DFT results

Q: What does HSE06 give for a Pb-for-Na substitution (PbNa) (site 1 of 2) in sodium lithium neptunium oxide (Na2Li2NpO5) (space group Cm) (1-in-8 replacement)?
A: The calculated energy gap between occupied and unoccupied states is 1.314 eV, the net μ_spin per cell is 5 μB and the maximum site-projected spin moment is 1.693 μB.

Q: What does HSE06 give for a C-for-N substitution (CN) (site 1 of 3) in indium gallium aluminum nitride (InGa3Al2N6) (space group C2) (1-in-18 replacement)?
A: The calculated energy gap between occupied and unoccupied states is 1.402 eV, the net μ_spin per cell is 1 μB and the maximum site-projected spin moment is 0.403 μB.

Q: What does AM05 give for a P-for-Se substitution (PSe) in ZnCdSeTe (space group R3m) (doped with 25% phosphorus)?
A: The calculated energy gap between occupied and unoccupied states is 0.000 eV.

Q: What does OFR2 give for an O-for-N substitution (ON) (site 1 of 3) in AlGa3N3P (space group Pm) (1-in-12 replacement)?
A: The calculated energy gap between occupied and unoccupied states is 0.000 eV.

Task: estimate the DD-r2SCANH result for a neutral Sn interstitial (Sn_{i}) in tin silicide (SnSi9) (space group I-4) (30 atoms per supercell).
Answer: calculated energy gap between occupied and unoccupied states 0.000 eV

Q: What does GGA-PBEsol give for indium aluminum nitride (In4AlN5) (space group Cm)?
A: The calculated energy gap between occupied and unoccupied states is 0.111 eV.

Q: What does PBE0-1/3 give for a Se-for-I substitution (SeI) (site 1 of 2) in S4O15I2 (space group P1) (doped with 16.7% selenium)?
A: The calculated energy gap between occupied and unoccupied states is 3.719 eV and the net μ_spin per cell is 1 μB.

Q: What does N12-SX give for hafnium titanium vanadium oxide (Hf2TiVO8) (space group Pmmm)?
A: The calculated energy gap between occupied and unoccupied states is 2.538 eV and the maximum site-projected spin moment is 0.966 μB.